First-principles data

PBE+D3(BJ) run on ordered Hf0.5Zr0.5Se2 [C2/m], +0.5% equibiaxial strain in (100) finished: volume per atom = 24.5 Å^3/atom
GGA-PBEsol run on BaAu2Se2 [I4/mmm] (remark: doubtful) finished: N(E) within ~0.2 eV of EF = 0.050 states/eV per atom
PET-OMAD-S (machine-learned potential) run on ZrTi2N3 [P-3m1] finished: volume per atom = 10.1 Å^3/atom
SevenNet-l3i5 (machine-learned potential) run on Na2LiBiO4 [P-6m2] finished: volume per atom = 14.0 Å^3/atom